## a-InGaZnO<sub>4</sub> (cooling rate 3 K/ps), O atom (neighbours Ga at 1.84 Å (which has 4 O), Ga at 1.86 Å (4 O), Zn at 2.07 Å (5 O); H at 2.27 Å; 2.27 Å from the defect) at interstitial H (charge -1; as H on metal; nearest metals In at 1.8 Å, Ga at 1.9 Å, Ga at 2.5 Å, Ga at 2.8 Å and In at 3.8 Å)
HSE06 on r2SCAN geometries results
remark: such values missed their lab check; a learned potential made the glass; usually not the lowest form at this charge; includes a lasting rearrangement of the glass
¹⁷O quadrupolar coupling constant C_Q: -3.87 MHz
asymmetry η<sub>Q</sub> of the quadrupole coupling tensor: 0.75